DFT results

formula	case	functional	remark	Hf 4f7/2 core-level binding energy shift relative to hafnium bonded to 4 nitrogen atoms in gas-phase tetrakis(dimethylamido)hafnium [eV]	initial-state part of the Hf 4f7/2 shift (relative to Hf bonded to 4 N in gaseous Hf(NMe2)4) [eV]	final-state (screening) part of the Hf 4f7/2 shift (relative to Hf bonded to 4 N in gaseous Hf(NMe2)4) [eV]
hydroxylated monoclinic HfO2(-111), with 2.3 terminal OH and 2.3 bridging OH per nm²	Hf atom (in C4H13HfN2; bonded to H and 2 N, and to 2 O of the surface) of the adsorbed product of the step O-Hf(NMe2)3* → O-HfH(NMe2)2* + MeN=CH2 (earlier: Hf(NMe2)4 binds at O-H and loses NMe2 as HNMe2), coverage 0.76 per nm²	r2SCAN ΔSCF on r2SCAN+rVV10 geometries	not checked against measurements; the product may have lower forms; less sure for a transition metal in a compound	0.38	1.26	-0.88